Calculated properties

U3Ta2NbC6 [C2/m] | r²SCAN | states at the Fermi level per eV per atom of its element (U 6d): 0.22 | states at the Fermi level per eV per atom of its element (U 5f): 2.09 | states at the Fermi level per eV per atom of its element (Ta 5d): 0.26 | states at the Fermi level per eV per atom of its element (Nb 4d): 0.37 | states at the Fermi level per eV per atom of its element (C 2p): 0.061
Sr2CaLaS4 [P2/m] | r²SCAN+rVV10 | states at the Fermi level per eV per atom of its element (Sr 4d): 0.30 | states at the Fermi level per eV per atom of its element (Ca 3d): 0.21 | states at the Fermi level per eV per atom of its element (La 5d): 0.83 | states at the Fermi level per eV per atom of its element (La 4f): 0.098 | states at the Fermi level per eV per atom of its element (S 3p): 0.031
tetragonal Pd2CuAgAu4 [No. 123] | r²SCAN | states at the Fermi level per eV per atom of its element (Pd 4d): 0.30 | states at the Fermi level per eV per atom of its element (Cu 3d): 0.10 | states at the Fermi level per eV per atom of its element (Ag 4d): 0.045 | states at the Fermi level per eV per atom of its element (Au 5d): 0.11
monoclinic Mg2Pd3Ga9 [No. 15] | r²SCAN | states at the Fermi level per eV per atom of its element (Pd 4d): 0.16 | states at the Fermi level per eV per atom of its element (Ga 4s): 0.092 | states at the Fermi level per eV per atom of its element (Ga 4p): 0.26
YRhPtSi2 [P4/nmm] | r²SCAN | states at the Fermi level per eV per atom of its element (Y 4d): 0.49 | states at the Fermi level per eV per atom of its element (Rh 4d): 0.29 | states at the Fermi level per eV per atom of its element (Pt 5d): 0.13 | states at the Fermi level per eV per atom of its element (Si 3p): 0.21
V4Al2CN [P-3m1] | r²SCAN | states at the Fermi level per eV per atom of its element (V 3d): 1.02 | states at the Fermi level per eV per atom of its element (Al 3p): 0.080 | states at the Fermi level per eV per atom of its element (C 2p): 0.043 | states at the Fermi level per eV per atom of its element (N 2p): 0.060
orthorhombic Mo3Cr3B4 [No. 38] | r²SCAN | states at the Fermi level per eV per atom of its element (Mo 4d): 0.52 | states at the Fermi level per eV per atom of its element (Cr 3d): 0.98 | states at the Fermi level per eV per atom of its element (B 2p): 0.083
Sc2Ag12Al7 [P-3] | r²SCAN | states at the Fermi level per eV per atom of its element (Sc 3d): 0.93 | states at the Fermi level per eV per atom of its element (Ag 4d): 0.065 | states at the Fermi level per eV per atom of its element (Al 3p): 0.46
LaIr3Al5 [Pnma] | r²SCAN | states at the Fermi level per eV per atom of its element (La 5d): 0.53 | states at the Fermi level per eV per atom of its element (La 4f): 0.081 | states at the Fermi level per eV per atom of its element (Ir 5d): 0.38 | states at the Fermi level per eV per atom of its element (Al 3p): 0.31
monoclinic Ca3AuZn [No. 12] | r²SCAN | states at the Fermi level per eV per atom of its element (Ca 3d): 0.62 | states at the Fermi level per eV per atom of its element (Au 5d): 0.030 | states at the Fermi level per eV per atom of its element (Zn 3d): 0.006
orthorhombic Hf2Pd5Pt [No. 55] | r²SCAN | states at the Fermi level per eV per atom of its element (Hf 5d): 0.099 | states at the Fermi level per eV per atom of its element (Pd 4d): 0.028 | states at the Fermi level per eV per atom of its element (Pt 5d): 0.026
tetragonal Mg2Ag5Sn [No. 139] | r²SCAN | states at the Fermi level per eV per atom of its element (Ag 4d): 0.035 | states at the Fermi level per eV per atom of its element (Sn 5s): 0.099 | states at the Fermi level per eV per atom of its element (Sn 5p): 0.42
monoclinic FeRuIr3 [No. 12] | r²SCAN | states at the Fermi level per eV per atom of its element (Fe 3d): 0.82 | states at the Fermi level per eV per atom of its element (Ru 4d): 0.89 | states at the Fermi level per eV per atom of its element (Ir 5d): 0.66
monoclinic HfZrTiNi3PdAs4 [No. 6] | r²SCAN | states at the Fermi level per eV per atom of its element (Hf 5d): 0.19 | states at the Fermi level per eV per atom of its element (Zr 4d): 0.21 | states at the Fermi level per eV per atom of its element (Ti 3d): 0.34 | states at the Fermi level per eV per atom of its element (Ni 3d): 0.14 | states at the Fermi level per eV per atom of its element (Pd 4d): 0.075 | states at the Fermi level per eV per atom of its element (As 4s): 0.004
orthorhombic V2Ru5P [No. 55] | r²SCAN | states at the Fermi level per eV per atom of its element (V 3d): 0.33 | states at the Fermi level per eV per atom of its element (Ru 4d): 0.38 | states at the Fermi level per eV per atom of its element (P 3p): 0.038
tetragonal Sn3Sb [No. 123] | r²SCAN+rVV10 | states at the Fermi level per eV per atom of its element (Sn 5s): 0.086 | states at the Fermi level per eV per atom of its element (Sn 5p): 0.41 | states at the Fermi level per eV per atom of its element (Sb 5s): 0.042 | states at the Fermi level per eV per atom of its element (Sb 5p): 0.61
CaMg3Ge2 [C2/m] | r²SCAN | states at the Fermi level per eV per atom of its element (Ca 3d): 0.22 | states at the Fermi level per eV per atom of its element (Ge 4s): 0.030 | states at the Fermi level per eV per atom of its element (Ge 4p): 0.23
Sc5Co2Rh [I4/mcm] | r²SCAN | states at the Fermi level per eV per atom of its element (Sc 3d): 0.65 | states at the Fermi level per eV per atom of its element (Co 3d): 0.55 | states at the Fermi level per eV per atom of its element (Rh 4d): 0.15
tetragonal Pr2NiGa12 [No. 125] | r²SCAN | states at the Fermi level per eV per atom of its element (Pr 5d): 0.33 | states at the Fermi level per eV per atom of its element (Ni 3d): 0.33 | states at the Fermi level per eV per atom of its element (Ga 4s): 0.052 | states at the Fermi level per eV per atom of its element (Ga 4p): 0.15
Cr3Fe2Si2 [R3m] | r²SCAN | states at the Fermi level per eV per atom of its element (Cr 3d): 0.66 | states at the Fermi level per eV per atom of its element (Fe 3d): 0.97 | states at the Fermi level per eV per atom of its element (Si 3p): 0.057
tetragonal La2Rh4Sn3Ge [No. 115] | r²SCAN | states at the Fermi level per eV per atom of its element (Ge 4p): 0.49
tetragonal Ca2TaPt4Ge3 [No. 115] | r²SCAN | states at the Fermi level per eV per atom of its element (Ca 3d): 0.38 | states at the Fermi level per eV per atom of its element (Ta 5d): 1.28 | states at the Fermi level per eV per atom of its element (Pt 5d): 0.47 | states at the Fermi level per eV per atom of its element (Ge 4s): 0.039 | states at the Fermi level per eV per atom of its element (Ge 4p): 0.50
hexagonal CaY5In3 [No. 193] | r²SCAN | states at the Fermi level per eV per atom of its element (Ca 3d): 0.13 | states at the Fermi level per eV per atom of its element (Y 4d): 0.56 | states at the Fermi level per eV per atom of its element (In 5s): 0.004 | states at the Fermi level per eV per atom of its element (In 5p): 0.13
hexagonal SnNb3Se6 [No. 182] | r²SCAN | states at the Fermi level per eV per atom of its element (Sn 5s): 0.022 | states at the Fermi level per eV per atom of its element (Sn 5p): 0.10 | states at the Fermi level per eV per atom of its element (Nb 4d): 0.91 | states at the Fermi level per eV per atom of its element (Se 4p): 0.090